How well do first-principles methods describe K2Ni(CN)4 (P21/c)?

### Density
| source | value | notes |
|---|---|---|
| r2SCANh | 1.87 g/cm³ | calculated |
| r²SCAN | 1.87 g/cm³ | calculated |
| measured | 1.875 g/cm³ | - |